Computed values

Within r2SCAN meta-GGA, B2 ScAg in Pm-3m is found to have a single-crystal elastic constant C44 of 47.39 GPa, a Voigt-Reuss-Hill Poisson ratio ν_VRH of 0.322, a longitudinal wave velocity of the polycrystalline aggregate of 4.641 km/s, a shear sound speed (polycrystalline) of 2.378 km/s and an elastic-constant Debye temperature TD of 292.2 K. LiBiHf2O6 in I-42m was studied in DFT (PBE) (remark: doubtful), where its harmonic mean of the directional hole effective masses equals 1.666 m_e. SnSrHfTiO6 in No. 25 was studied in SevenNet-l3i5 (machine-learned potential), where its formation energy equals -2.82 eV/atom. TaCo in No. 221 was studied in DFT (PBE) (remark: not the ground state; doubtful), where its N(E) within ~0.2 eV of EF equals 0.713 states/eV per atom.